First-principles data

Q: What does CCSD(T)//ωB97X-D3(BJ) give for the gas-phase dissociative electron attachment e⁻ + norbornadiene → C7H7⁻ (SMILES C1=CC2C=C[C]1C2) + H (parent molecule: bicyclo[2.2.1]hepta-2,5-diene) (remark: not checked against measurements)?
A: The thermochemical threshold energy at 0 K is 3.97 eV.

Q: What does r²SCAN-D4//ωB97X-D3(BJ) give for the gas-phase ion-pair formation e⁻ + MoO2Cl(NEt2) → MoO2Cl⁻ + NEt2⁺ (rearranged) + e⁻ (remark: not checked against measurements; a ground state's spin is unsure)?
A: The thermochemical threshold energy at 0 K is 6.56 eV.

Q: What does ωB97M-V//ωB97X-D3(BJ) give for W⁻ formation via the gas-phase ion-pair process W(NH3) + e → W⁻ + NH3⁺ + e (remark: not checked against measurements)?
A: The thermochemical threshold energy at 0 K is 10.24 eV.

Task: estimate the B2GP-PLYP-D3(BJ)//ωB97X-D3(BJ) result for dissociative electron attachment to gas-phase Ga(CF3)3 forming CF3⁻ and Ga(CF3)2 (remark: not checked against measurements).
Answer: thermochemical threshold energy at 0 K 1.25 eV

Q: What does ωB97M-V//ωB97X-D3(BJ) give for Cl-atom loss on electron ionization of gaseous SbH2Cl (products: SbH2⁺ + Cl + 2 e⁻) (remark: not checked against measurements)?
A: The thermochemical threshold energy at 0 K is 11.83 eV.

Task: estimate the PBE0-D3(BJ)//ωB97X-D3(BJ) result for the gas-phase dissociative ionization e⁻ + GeH3Cl → GeH3 + Cl⁺ + 2 e⁻ (remark: not checked against measurements).
Answer: thermochemical threshold energy at 0 K 17.04 eV

Task: estimate the CCSD(T)//ωB97X-D3(BJ) result for the gas-phase ion-pair formation e⁻ + InMe(OiPr) → InMe⁻ + OiPr⁺ (rearranged) + e⁻ (remark: not checked against measurements).
Answer: thermochemical threshold energy at 0 K 7.48 eV

Task: estimate the B2GP-PLYP-D3(BJ)//ωB97X-D3(BJ) result for the reaction ZrH4(g) + e⁻ → ZrH3⁻(g) + H(g) (remark: not checked against measurements; a ground state's spin is unsure).
Answer: thermochemical threshold energy at 0 K 2.37 eV

Q: What does ωB97M-V//ωB97X-D3(BJ) give for the gas-phase dissociative electron attachment e⁻ + ZnCl(OEt) → Zn(OEt) + Cl⁻ (remark: not checked against measurements)?
A: The thermochemical threshold energy at 0 K is 0.93 eV.

Task: estimate the B2GP-PLYP-D3(BJ)//ωB97X-D3(BJ) result for the gas-phase dissociative ionization e⁻ + SiH3(hmds) → SiH2(hmds) + H⁺ + 2 e⁻ (hmds: bis(trimethylsilyl)amido) (remark: not checked against measurements).
Answer: thermochemical threshold energy at 0 K 17.35 eV

Task: estimate the ωB97M-V//ωB97X-D3(BJ) result for the gas-phase dissociative ionization e⁻ + IrCp(CO) → Ir(CO)⁺ + Cp + 2 e⁻ (remark: not checked against measurements; a ground state's spin is unsure).
Answer: thermochemical threshold energy at 0 K 11.58 eV

Q: What does B2GP-PLYP-D3(BJ)//ωB97X-D3(BJ) give for the gas-phase ion-pair formation e⁻ + RuMeF2 → RuF2⁻ + CH3⁺ + e⁻ (remark: not checked against measurements)?
A: The thermochemical threshold energy at 0 K is 9.74 eV.